Simulation summary

formula & space group & case & functional & m_e* [m_e] \\
\hline
Ba₂SnTiO₆ & P4mm & +4.5% [001]/[100] shear strain & GLLB-SC & 0.55 \\